{"compound": "Pd2AgSb", "space_group": "Fm-3m", "method": "HSE06", "frequency of the lowest Γ-point optical mode (negative values denote imaginary frequencies) [cm-1]": 110.6}
{"compound": "ZnGePAs", "space_group": "R3m", "method": "r²SCAN", "frequency of the lowest Γ-point optical mode (negative values denote imaginary frequencies) [cm-1]": 70.05}
{"compound": "MgBeZn4Se6", "space_group": "P3m1", "method": "HSE06", "computed minimum direct band gap [eV]": 2.748}
{"compound": "Hf2SiGe", "space_group": "Amm2", "system": "at the lattice parameters of Ti2SiGe", "method": "r²SCAN", "average distance from each atom to its closest neighbor [angstrom]": 2.481, "Hf-site bond length averaged over the 7 nearest neighbours [angstrom]": 2.664}
{"compound": "ZrAgGa2", "space_group": "P4/mmm", "system": "1.5 GPa", "method": "HISS", "D(E) averaged from about 0.2 eV below to about 0.2 eV above EF [states/eV per atom]": 0.254, "Fermi velocity averaged over the Fermi surface [10⁵ m/s]": 8.540}
{"compound": "La4Zn3Ga", "space_group": "R-3m", "method": "vdW-DF3-opt2", "atomic volume [Å³ per atom]": 25.8}
{"compound": "TaPd", "space_group": "P4/nmm", "system": "-3% biaxial strain in the (001) plane", "method": "HSE06", "remark": "doubtful", "Fermi velocity averaged over the Fermi surface [10⁵ m/s]": 6.282}
{"compound": "ReIn", "space_group": "P6/mmm", "system": "at the lattice parameters of MnIn", "method": "PBEsol", "computed band-gap energy [eV]": 0.00}
{"compound": "NbSbO5", "space_group": "P4/n", "method": "PBEsol", "remark": "without LO-TO splitting", "top zone-centre optical mode [cm-1]": 877}
{"compound": "SrAg4In", "space_group": "F-43m", "method": "HSE06", "D(E) averaged from about 0.2 eV below to about 0.2 eV above EF [states/eV per atom]": 0.410}
{"compound": "BaLaNi2As2", "space_group": "P-3m1", "method": "PBEsol", "remark": "doubtful", "Drude plasma energy ħω_p along the c axis [eV]": 0.787}
{"compound": "WAg3", "space_group": "Pmmm", "method": "PBEsol", "remark": "without LO-TO splitting", "top zone-centre optical mode [cm-1]": 186}
{"compound": "molybdenum phosphide", "space_group": "P-6m2", "system": "applied [0001]–[11-20] shear of +1.5%", "method": "PBEsol", "frequency of the lowest Γ-point optical mode (negative values denote imaginary frequencies) [cm-1]": 397.9, "λe-ph": 0.268, "electronic MFP λe (T = 300 K) [nm]": 11.18}
{"compound": "CdZn2SeTe2", "space_group": "P2", "system": "uniaxial strain ∥ [010]: +2.4%", "method": "PET-OMAD-S (machine-learned potential)", "remark": "without LO-TO splitting", "top zone-centre optical mode [cm-1]": 197}
{"compound": "AlBNP", "space_group": "Pmc2_1", "system": "under biaxial strain of +3% in the (100) plane, other dimensions fixed", "method": "SCAN+rVV10", "total energy per atom referenced to zero strain [meV per atom]": 24.49, "mean in-plane stress σ∥ (positive = tensile) [GPa]": 11.31}
{"compound": "ZnInAlSeTe3", "space_group": "P1", "method": "HSE12", "computed minimum direct band gap [eV]": 2.397, "mh* (harmonic average over directions) [m_e]": 0.303, "Hill-averaged shear modulus GH [GPa]": 19.44, "isotropic Young's modulus in the Voigt–Reuss–Hill (VRH) scheme [GPa]": 48.57, "ν_VRH": 0.249, "polycrystalline P-wave velocity [km s⁻¹]": 3.361}